Task: estimate the r2SCAN result for diffusion of interstitial Br in θ-alumina (q = +1).
Answer: migration energy along [0 1 0] 0.27 eV, upper bound on the migration barrier in the (2 0 -1) plane 3.01 eV and upper bound on the 3D migration barrier 3.12 eV